Within TASK on r2SCAN+rVV10 geometries, Se-site-doped 2H-MoSe2 (P63/mmc) with an atomic ratio I/(Se + I) of 1% (3.2×10²⁰ cm⁻³) (bulk layered host at its undoped r2SCAN+rVV10 lattice constants, regularly spaced neutral dopants, without spin-orbit effects) (remark: not checked against measurements; its carriers are neither clearly free nor bound) is found to have an E_c(0.25 of K→H) − E_CBM in the undoped host of 0.032 eV, an E_VBM − E_v(K) in the undoped host of 0.330 eV and a change in the K-point valence valley depth below the VBM due to doping of -0.008 eV. W-site-doped 2H-WSe2 (P63/mmc) with an atomic ratio Zr/(W + Zr) of 4.17% (6.7×10²⁰ cm⁻³) (bulk layered host at its undoped r2SCAN+rVV10 lattice constants, regularly spaced neutral dopants, without spin-orbit effects) was studied in HSE06 on r2SCAN+rVV10 geometries (remark: not checked against measurements; its carriers are neither clearly free nor bound), where its E_c(0.25 of K→H) − E_CBM in the undoped host equals 0.256 eV, its Δ(E_valley − E_CBM) on doping for the conduction valley at fraction 0.25 from K toward H equals 0.023 eV and its E_VBM − E_v(K) in the undoped host equals 0.190 eV. 2H-WSe2 (P63/mmc) with Sb on 6.25% of the Se sites (2.0×10²¹ cm⁻³) (bulk layered crystal, periodic array of neutral dopants, at the undoped r2SCAN+rVV10 lattice, no spin-orbit coupling) was studied in r2SCAN on r2SCAN+rVV10 geometries (remark: not checked against measurements), where its E_c(0.25 of K→H) − E_CBM in the undoped host equals 0.255 eV, its Δ(E_valley − E_CBM) on doping for the conduction valley at fraction 0.25 from K toward H equals 0.051 eV and its E_VBM − E_v(K) in the undoped host equals 0.225 eV. Within r2SCAN on r2SCAN+rVV10 geometries, Mo-site-doped 2H-MoSe2 (P63/mmc) with an atomic ratio Sn/(Mo + Sn) of 4.17% (6.7×10²⁰ cm⁻³) (bulk layered host at its undoped r2SCAN+rVV10 lattice constants, regularly spaced neutral dopants, without spin-orbit effects) (remark: not checked against measurements) is found to have an E_c(0.25 of K→H) − E_CBM in the undoped host of 0.179 eV, a Δ(E_valley − E_CBM) on doping for the conduction valley at fraction 0.25 from K toward H of 0.056 eV and an E_VBM − E_v(K) in the undoped host of 0.323 eV. Within LAK on r2SCAN+rVV10 geometries, 2H-WSe2 (P63/mmc) with Mo on 4.17% of the W sites (6.7×10²⁰ cm⁻³) (bulk layered crystal, periodic array of neutral dopants, at the undoped r2SCAN+rVV10 lattice, no spin-orbit coupling) (remark: not checked against measurements) is found to have an E_c(0.25 of K→H) − E_CBM in the undoped host of 0.262 eV, a Δ(E_valley − E_CBM) on doping for the conduction valley at fraction 0.25 from K toward H of 0.003 eV, an E_VBM − E_v(K) in the undoped host of 0.222 eV and a change in the K-point valence valley depth below the VBM due to doping of 0.001 eV.